At the r²SCAN+D3(BJ)-ATM level, the (100) surface plane of tetragonal ZrNbGa (P4/nmm, No. 129) (7.6 Å thin film) shows a surface energy of 2.4 J/m2.